Calculated properties

Formula, Symmetry, System, Functional, Result
hcp Ag, P63/mmc, +1.5% shear strain between [11-20] and [0001], r2SCAN, lowest optical phonon at the zone centre (negative if imaginary) 63.56 cm⁻¹
ZnSiN2, R-3m, at 8 GPa, PBEsol, lowest optical phonon at the zone centre (negative if imaginary) 115.1 cm⁻¹; mean lattice thermal conductivity at 300 K 17.23 W/(m K); lattice thermal conductivity across the c axis at 300 K 21.57 W/(m K); mean lattice thermal conductivity at 300 K with a single isotope of each element 17.81 W/(m K)
HfSn2GeO8, Immm, -, PET-MAD-S 1.6+D3(BJ) (machine-learned potential), lowest optical phonon at the zone centre (negative if imaginary) 75.44 cm⁻¹; mean lattice thermal conductivity at 300 K 16.35 W/(m K); mean lattice thermal conductivity at 300 K with a single isotope of each element 16.66 W/(m K)
AlGa7N5As3, P3m1, -, SevenNet-0 (machine-learned potential), lowest optical phonon at the zone centre (negative if imaginary) 57.81 cm⁻¹
Ga2SbS4, I4/m, biaxially strained by +0.8% in the (001) plane, PBEsol, lowest optical phonon at the zone centre (negative if imaginary) -32.40 cm⁻¹
Hg5MgS3Se3, P3m1, -, PBEsol, lowest optical phonon at the zone centre (negative if imaginary) 16.62 cm⁻¹
3R-molybdenum disulphide, R3m, pressure: 2 GPa, LDA, lowest optical phonon at the zone centre (negative if imaginary) 295.9 cm⁻¹
AlNaAsH, P63mc, constrained to the NaAlPH lattice, HSE06, lowest optical phonon at the zone centre (negative if imaginary) 64.56 cm⁻¹
P2Se3, P-3m1, -, LDA, lowest optical phonon at the zone centre (negative if imaginary) 90.35 cm⁻¹
beryllium selenide, P42/mnm, "uniaxial strain ∥ [001]: +2%, transverse dimensions constant", GFN1-xTB (tight binding), lowest optical phonon at the zone centre (negative if imaginary) 58.02 cm⁻¹
ZrBaP2, R-3m, -, LDA, lowest optical phonon at the zone centre (negative if imaginary) 105.7 cm⁻¹
AlB2-type zirconium diboride, -, -, LDA, lowest optical phonon at the zone centre (negative if imaginary) 466.9 cm⁻¹